DFT results

Compound & Symmetry & Case & Theory & Remark & Result & experiment \\
\hline
InGaAs2 & Amm2 & (010) surface, 8.2 Å film & DFT-HSE06 & doubtful: it includes the strain energy of another functional's geometry & surface energy γ 0.34 J m⁻² & - \\
NaIBr2 & P63/mmc, no. 194 & Te replacing Br (TeBr), 1 in 16 & SevenNet-0 (machine-learned potential) & - & ΔE_sub 1.02 eV & - \\
TiCu4ZnAl2 & P4/mmm & neutral Cu vacancy, 32-atom cell, from the pure elements & DFT-PBEsol & - & defect formation enthalpy ΔHf 0.88 eV & - \\
Ti2NbIn(110) & Fm-3m, no. 225 & 9.2 Å film & DFT (LDA) & - & electronic DOS in a window of about ±0.2 eV centered on the Fermi energy 1.258 states/eV per atom & - \\
Mn2B & I4/mcm & (100) surface, 10.0 Å film & optB86b-vdW & doubtful & net magnetization 0.35 μB per atom & - \\
HfZrO & P2/m & - & vdW-DF3-opt2 & - & electronic DOS in a window of about ±0.4 eV centered on the Fermi energy 0.323 states/eV per atom & - \\
Rb2CoF4(001) & I4/mmm, no. 139 & 20.5 Å film & BLYP & doubtful: it includes the strain energy of another functional's geometry & surface energy γ 0.10 J m⁻² & - \\
NaF3 & R-3m, no. 166 & - & DFT-r2SCAN & - & a 3.610 Å; c-axis lattice parameter 15.83 Å & - \\
CdZn4S2Se3(100) & Imm2, no. 44 & 3.9 Å film & DFT-HSE06 & - & calculated smallest direct gap 3.326 eV & - \\
PbO2 (plumbic oxide) & Pnma, no. 62 & - & DFT (LDA) & doubtful: it includes the strain energy of another functional's geometry & formation energy per atom -1.23 eV per atom & PbO2 (P42/mnm): formation enthalpy = -66.3 kcal/mol (298 K) \\
Sr4Fe3IrSi4 & P-4m2, no. 115 & neutral missing Si atom (VSi) (next to 4 Fe), 24-atom cell, from the pure elements & SOGGA & doubtful: it includes the strain energy of another functional's geometry & defect formation enthalpy ΔHf 3.66 eV & - \\
SnWMoS6 & Cm & - & rVV10 & - & bulk modulus 41 GPa & - \\
Ag7AuCuSn2 & Cm, no. 8 & - & WC & - & electronic DOS in a window of about ±0.4 eV centered on the Fermi energy 0.287 states/eV per atom & - \\
Mo4S3Se3Te2 & Cm, no. 8 & neutral missing Mo atom (VMo) (site 1 of 4), 24-atom cell, from the pure elements & r²SCAN+D3(BJ) & - & defect formation enthalpy ΔHf 5.64 eV & - \\
SbBO3 & P-1 & sheet, 4 layers & rVV10 & - & electron affinity χ 2.93 eV & - \\
InGaPAs & P-4m2 & Se substituting for P (next to 4 In), 1 in 8 & DFT-HSE06 & doubtful: it includes the strain energy of another functional's geometry & ΔE_sub 0.48 eV & - \\
Sc7GaN8 & C2/m, no. 12 & - & DFT-r2SCAN & - & a 13.82 Å; lattice parameter b 3.160 Å; c-axis lattice parameter 10.46 Å & - \\
monoclinic CaGe2O5 & - & Nb replacing Ge (NbGe) (6-fold site), 1 in 8 & vdW-DF2 & - & net magnetic moment of the simulation cell (spin only) 0.944 μB; largest atomic spin magnetic moment 0.662 μB & - \\
YSc2AlO6 & R3, no. 146 & Sn replacing Al (SnAl), 1 in 4 & DFT-r2SCAN & - & ΔE_sub 5.27 eV & - \\
Mg4La5Al(110) & P4/mmm, no. 123 & 10.9 Å film & BEEF-vdW & - & E_vac − EF 3.31 eV & - \\
Cd4ZnTe5 & I-4m2, no. 119 & neutral missing Cd atom (VCd) (site 2 of 2), 30-atom cell, from the pure elements & MACE-MPA-0+D3(BJ) (machine-learned potential) & - & defect formation enthalpy ΔHf 1.70 eV & - \\
Sc2C (discandium carbide) & R-3m, no. 166 & (11-20) face, 13.2 Å film & DFT-r2SCAN & - & electronic DOS in a window of about ±0.2 eV centered on the Fermi energy 0.680 states/eV per atom & - \\
Hf2TiCrC4 & C2/m & - & DFT-HSE06 & doubtful: it includes the strain energy of another functional's geometry & formation energy per atom -0.60 eV per atom & - \\
BaZnAl3 & - & (100)-oriented slab, about 13 Å thick & DFT-HSE06 & - & calculated energy gap 0.00 eV & - \\
MgYAl(10-10) & P-62m, no. 189 & 12.6 Å film & DFT-PBEsol & - & E_vac − EF 3.29 eV & - \\
Mg2Sc3Ni2 & - & (110)-oriented slab, about 11 Å thick (on the ordered crystal's own axes), with In for the outermost Mg & DFT-PBEsol & - & mean NN distance 2.618 Å; thickness between the outermost atoms 9.618 Å; substituent–host NN distance in the slab 2.685 Å & - \\
AuZn5 & P21/m & (010) surface, 16.0 Å film & DFT-PBEsol & - & surface energy γ 1.08 J m⁻² & - \\
Ba4SrPbCa2Se6S2 & P1, no. 1 & - & DFT-PBEsol & - & mixing energy relative to Ba2SrCaSe3S and Ba2PbCaSe3S in the P1 structure 0.506 meV atom⁻¹ & - \\
Ti7CN6 & C2/m, no. 12 & neutral missing Ti atom (VTi) (site 1 of 4), 42-atom cell & DFT-r2SCAN & - & avg. 1NN radial relaxation around the defect (+ outward, − inward) 0.077 Å; displacement d_max of the most displaced host atom 0.112 Å & - \\
CuGe2P3 & Cc, no. 9 & - & DFT-HSE06 & - & calculated largest energy gap near the Fermi level 0.636 eV; calculated energy gap between occupied and unoccupied states 0.636 eV & CuGe2P3 (phase not stated): band gap = 0.9 eV (298 K) \\
FePt5 & P-62m & Zn substituting for Fe, 1 in 6 & DFT-r2SCAN & - & ΔE_sub -0.06 eV & - \\
TiTaZnC & R3m, no. 160 & - & SevenNet-0 (machine-learned potential) & - & arithmetic mean of the Voigt and Reuss shear moduli 54.79 GPa; VRH Young's modulus 143.9 GPa; elastic stiffness constant C11 229.9 GPa; elastic stiffness constant C12 99.07 GPa; elastic stiffness constant C13 86.88 GPa; elastic stiffness constant C33 168.5 GPa & - \\